Task: estimate the vdW-DF-cx result for CaSnS2 [P4/mmm, #123].
Answer: frequency of the lowest Γ-point optical mode (negative values denote imaginary frequencies) 75.27 cm^-1

Task: estimate the DFT-r2SCAN result for Bi2GeO5 [Cmc21, #36] (-3.6% uniaxial strain along [010], other dimensions held).
Answer: elastic strain energy 9.211 meV atom⁻¹ and uniaxial stress (tension positive) -5.290 GPa

Q: What does SevenNet-l3i5 (machine-learned potential) give for KTaO2 [R3m, #160]?
A: The elastic constant C44 is 56.21 GPa, the polycrystalline Poisson's ratio ν (Hill average) is 0.302, the polycrystalline longitudinal sound velocity is 5.622 km/s, the polycrystalline shear wave velocity is 2.993 km/s and the Debye temperature from elastic constants is 425.4 K.

Task: estimate the DFT-PBEsol result for V2OH2F2 [C2/c, #15].
Answer: electron band mass 2.08 m0

Q: What does DFT-r2SCAN give for Nb8Ru [I4/mmm, #139] (-0.5% uniaxial strain along [100])?
A: The unit cell dimension c is 3.274 angstrom, the calculated density is 8.981 g/cm³, the avg. NN distance rNN is 2.794 angstrom, the shortest bond length from Nb to its first coordination sphere is 2.781 angstrom, the distance from niobium to the furthest atom in its first coordination sphere is 3.305 angstrom and the average lateral strain is 0.170 %.

Task: estimate the PET-MAD-S 1.6+D3(BJ) (machine-learned potential) result for XeF2 [I4/mmm] (+1.5% uniaxial strain along [001]).
Answer: cell volume per atom 21 Å^3/atom

Task: estimate the GFN1-xTB (tight binding) result for B2PAs [R3m] (+1.2% biaxial strain in the (10-10) plane).
Answer: reciprocal of the direction-averaged inverse hole effective mass 0.226 m0, elastic strain energy 4.233 meV atom⁻¹ and half-trace of the in-plane stress tensor (compression negative) 4.422 GPa

Task: estimate the SCAN+rVV10 result for BaLi4Sb2 [R-3m, #166].
Answer: cell volume per atom 24 Å^3/atom